Simulation summary

1. alpha-Si3N4 (P31c), Ca on Si's site, on the 6c site with 4 N neighbours at a mean 1.74 Å: r²SCAN (remark: this charge state isn't settled) nearest-neighbor Ca-N distance (charge state +4) 2.37 Å, off-center displacement of Ca (charge state +4) 2.11 Å, nearest-neighbor Ca-N distance (charge state +2) 2.27 Å, off-center displacement of Ca (charge state +2) 2.17 Å, nearest-neighbor Ca-N distance (charge state -1) 2.27 Å, off-center displacement of Ca (charge state -1) 2.04 Å
2. wurtzite AlN (#186), Ca<sub>Al</sub> defect: DD-RSH-CAM nearest-neighbor Ca-N distance (charge state +2) 2.16 Å, off-center displacement of Ca (charge state +2) 0.13 Å, nearest-neighbor Ca-N distance (charge state +1) 2.17 Å, off-center displacement of Ca (charge state +1) 0.14 Å, nearest-neighbor Ca-N distance (charge state 0) 2.17 Å, off-center displacement of Ca (charge state 0) 0.12 Å